1. TbTa4Fe10Al5 (I4/mmm): r²SCAN density 9.42 g/cm³, energy above competing phases 117 meV/atom, states at Fermi level 0.46 per eV per atom